Simulation summary

Task: estimate the r²SCAN+rVV10 result for a C atom (bonded to 2 H, N and C) of intact adsorbed EtNH2 on bare Si(100), with buckled dimers (p(2×2)) (coverage 0.85 per nm²).
Answer: bond distance R(C–H) 1.09 Å, bond distance R(C–N) 1.49 Å, C–C bond length 1.51 Å and height above the topmost non-hydrogen atom of the adsorbate-free surface 1.5 Å